Calculated properties

crystal & space group & system & theory & remark & result \\
\hline
B2 TiCo & Pm-3m & +2% biaxial strain in the (110) plane & PET-OMat-S (machine-learned potential) & - & volume per atom 13.6 Å³/atom \\
perovskite RbCaH3 & - & - & M06-SX & - & theoretical direct gap Eg,dir 4.945 eV \\
Cd3ZnTe2S2 & Pmm2 & - & DFT-r2SCAN & - & electron effective mass m* 0.12 mₑ \\
BaPtInSn2 & Imm2 & +0.8% biaxial strain in the (001) plane & DFT-r2SCAN & - & lowest Γ-point phonon frequency excluding acoustic modes (imaginary reported as negative) 48.17 cm^-1 \\
chalcopyrite CuAlTe2 & - & -1.5% biaxial strain in the (100) plane & MACE-MPA-0+D3(BJ) (machine-learned potential) & - & lowest Γ-point phonon frequency excluding acoustic modes (imaginary reported as negative) 51.63 cm^-1 \\
In3BP4 & Pmm2 & on the lattice of Ga3BP4 & DFT-HSE06 & - & theoretical direct gap Eg,dir 0.796 eV \\
Ta2RuCu & Cmmm & - & DFT-HSE06 & - & lowest Γ-point phonon frequency excluding acoustic modes (imaginary reported as negative) 101.2 cm^-1 \\
LiZn2AlO4 & I-42m & - & DD-r2SCANH & - & theoretical VBM–CBM gap 5.93 eV \\
CdPb2Se3 & P-3m1 & - & vdW-DF-C09 & without LO-TO splitting & top zone-centre optical mode 157 cm^-1 \\
Hf4N4SO & Cmmm & - & DFT-PBEsol & - & average high-frequency dielectric constant 6.079; static refractive index n(0) averaged over directions 2.466 \\
BaIrRhO6 & P312 & +1% uniaxial strain along [0001], other dimensions held & SevenNet-0 (machine-learned potential) & without LO-TO splitting & top zone-centre optical mode 588 cm^-1 \\
TeS2 & R-3m & -2% biaxial strain in the (0001) plane & PET-OMAD-S+D3(BJ) (machine-learned potential) & doubtful: it relaxed to a cell whose proportions differ from the given one's by over 8% & ΔE vs. the undeformed cell 5.017 meV atom⁻¹; average of the two in-plane principal stresses (tension taken as positive) -1.806 GPa \\